Computed values

unsupported 6-cation-layer (100) slab cleaved from ferroelectric o-HfO2 (Pca21), polar axis c, 1×2 cell, bare, doped with 2 N for O and 1 O vacancy per 51 Å² cell, dopants in the outermost cation layer by one-shot HSE06 on r2SCAN+rVV10 orbitals and geometries (remark: not checked against measurements; the doped film is only metastable; the k-mesh can miss a band edge) → depth of the valence band maximum below the vacuum level of the face near the dopants 7.69 eV, ionisation potential of the surface furthest from the dopants 7.95 eV, electron affinity (E_vac − EC), near-dopant face 2.63 eV, electron affinity Eea of the film face away from the dopants 2.89 eV, theoretical band gap Eg (counting any surface states) 5.06 eV
unsupported 5-cation-layer (111) slab cleaved from ferroelectric o-ZrO2 (Pca21), polar axis c, with 1 × (Cl⁻ added on the positive face and H⁺ added on the negative face) per 46 Å² cell by r2SCAN+rVV10 (remark: the same calculation in HSE06 missed its lab check; sensitive to the arrangement of H; the k-mesh can miss a band edge) → bulk-referenced ionization potential of the positively polarized surface 7.75 eV, bulk-referenced IP on the negative side of the polarization 6.47 eV